Task: estimate the HISS result for a neutral missing strontium atom (next to 3 Ba and 5 Sr) in Ba2Sr7 in #164 (36-atom host supercell).
Answer: DOS within ~0.4 eV of E_F 1.303 states/eV per atom

Task: estimate the LDA result for a hafnium substitutional on vanadium in Ta2VSi2 in #127 (substitution level 1/6).
Answer: DOS within ~0.4 eV of E_F 0.635 states/eV per atom

Q: What does BLYP give for Co substituting for Ni in NiP2 in Pnnm (1 in 8)?
A: The DOS within ~0.4 eV of E_F is 0.216 states/eV per atom.

Task: estimate the r²SCAN result for a neutral Si vacancy in Pd8Si2P in P-1 (33-atom cell).
Answer: DOS within ~0.4 eV of E_F 0.367 states/eV per atom

Q: What does HSE06 give for Sc4Cu5Ag in Amm2?
A: The DOS within ~0.4 eV of E_F is 0.483 states/eV per atom and the alloy formation enthalpy from the I4/mmm parent compounds Sc2Ag3 and Sc2Cu3 is 16.01 meV atom⁻¹.

Task: estimate the HSE12 result for neutral bismuth on the lanthanum site (site 4 of 5) in MgLa14Bi in #123 (32-atom host supercell).
Answer: DOS within ~0.4 eV of E_F 1.000 states/eV per atom

Q: What does MS1 give for a selenium substitutional on phosphorus in CuPS in #62 (substitution level 1/8)?
A: The DOS within ~0.4 eV of E_F is 0.142 states/eV per atom.

Task: estimate the GGA-PBEsol result for a neutral missing boron atom (site 3 of 3) in HfFeB4 in #65 (24-atom host supercell).
Answer: DOS within ~0.4 eV of E_F 0.368 states/eV per atom

Task: estimate the GGA-PBEsol result for TiAu3Zn3 in R-3.
Answer: DOS within ~0.4 eV of E_F 0.570 states/eV per atom, spin polarisation near the Fermi level 13.16 %, modulus of rigidity (Hill average) 40.44 GPa, Young's modulus (Voigt–Reuss–Hill average) 110.0 GPa, C11 179.0 GPa and C12 103.9 GPa

Q: What does HSE06 give for a tungsten substitutional on uranium in Ba2UCoO6 in #225 (substitution level 1/4) (remark: doubtful)?
A: The DOS within ~0.4 eV of E_F is 0.105 states/eV per atom and the spin polarisation near the Fermi level is -100 %.

Task: estimate the OFR2 result for a phosphorus substitutional on nitrogen in Zr4AlN2 in #63 (doped with 25% phosphorus).
Answer: DOS within ~0.4 eV of E_F 0.426 states/eV per atom

Task: estimate the r²SCAN+rVV10 result for a neutral Cr vacancy in CrIr3 in P63/mmc (24-atom cell).
Answer: DOS within ~0.4 eV of E_F 0.833 states/eV per atom, spin polarisation near the Fermi level 23.35 % and highest spin moment of any atom 2.093 Bohr magnetons

Task: estimate the GGA-PBEsol result for NiAu3As8 in R-3.
Answer: DOS within ~0.4 eV of E_F 0.410 states/eV per atom

Task: estimate the GGA-PBEsol result for CoPtNiCuAl4 in #107.
Answer: DOS within ~0.4 eV of E_F 0.379 states/eV per atom, spin polarisation near the Fermi level -7.20 %, highest spin moment of any atom 0.772 Bohr magnetons and alloy formation enthalpy from the P4mm parent compounds Co2NiCuAl4 and Pt2NiCuAl4 3.870 meV atom⁻¹

Task: estimate the r²SCAN+rVV10 result for CoRh15Al16 in #225.
Answer: DOS within ~0.4 eV of E_F 0.305 states/eV per atom

Task: estimate the GGA-PBEsol result for a (11-20)-oriented NiAs-type AlP surface (7.2 Å thick film).
Answer: DOS within ~0.4 eV of E_F 0.241 states/eV per atom